DFT (PBEsol) gives a Ti-for-Cu substitution (site 1 of 2) in BaCu3O4 in No. 65 (1 in 12) a substitution energy of -3.93 eV.
SevenNet-l3i5 (machine-learned potential) gives a Zn-for-Al substitution in Cu2AlBS4 in No. 82 (1 in 4) a substitution energy of 1.05 eV.
PET-OMAD-S (machine-learned potential) predicts that a B-for-C substitution (site 1 of 3) in Si4C3Ge in No. 31 (1 in 12) has a substitution energy of 0.27 eV.
HSE06 hybrid DFT gives a Ga-for-Sn substitution (site 3 of 3) in SrSn5Te6 in No. 12 (1 in 15) (remark: doubtful: it includes the strain energy of another functional's geometry) a substitution energy of 0.51 eV.